Simulation summary

Task: estimate the harmonic transition-state theory on r2SCAN+rVV10//rev-vdW-DF2 result for the reaction Ru(CH2CHCHCH2)(PhEt)* → Ru(PhEt)* + CH2CHCHCH2* on Ru(0001) precovered with 7.5 O per nm² (1.59 nm² cell, PhEt: ethylbenzene) (remark: the same calculation in rev-vdW-DF2 missed its lab check on clean surfaces' barriers; the barrier may be far too high, as the path may not begin at the reactant's lowest pose; DFT didn't follow the whole path; the saddle is mainly another motion than the bond's breaking; may be too fast, as any rise to the separated fragments isn't counted).
Answer: log10 of the reaction probability per collision from the gas (300 °C, if the layer doesn't block it) -0.6